- the transition state of the gas-phase reaction CH3CH2SH + SiH(OSiH3)3 → H2 + Si(OSiH3)3(SCH2CH3), singlet path; second reactant: a molecular model of a hydride; surface modeled: silica: ωB97X-D3(BJ) H-S distance (breaking bond) 1.52 Å, MBO of the breaking H–S bond 0.55, Si-H distance (breaking bond) 1.65 Å, MBO of the breaking Si–H bond 0.56, interatomic distance of the nascent H-H bond 1.14 Å, Mayer bond index of the incipient H–H bond 0.28
- the gas-phase dissociative electron attachment e⁻ + TaOF2 → TaF2⁻ + O: PBE0-D3(BJ)//ωB97X-D3(BJ) (remark: not checked against measurements; a ground state's spin is unsure) thermochemical threshold at 0 K 6.59 eV
- nickel substituted for aluminum at the (101)[010] symmetrical tilt grain boundary in theta-CuAl2, one solute per 0.92 nm² of boundary area: RPBE (remark: not checked against measurements; a lower structure of the clean boundary exists) effect of solute on work of separation, per solute atom, Rice-Wang (positive = cohesion-enhancing, negative = embrittling), ground-state solute site on either fracture surface 0.63 eV
- the fourth transition state in the aqueous cleavage of the Si-O bond of Si(OSiH3)(OH)2-OSiH3 (a cluster model of SiO2) by HF with H3O⁺, 3 further explicit waters, etchant at 1 mol/L, its parts already together, associative path; at this point: Si-O breaks: ωB97M-V/SMD//B3LYP-D4 Wiberg bond index (WBI) for the Si-O bond to the departing group 0.23, charge of the central Si in Knizia's intrinsic atomic orbital scheme 1.95 e, partial charge on the leaving oxygen from intrinsic atomic orbital analysis -0.86 e